According to DFT-PBEsol, Cu2HgSnSeTe3 (Ama2) has a ΔEf of -0.1 eV atom⁻¹.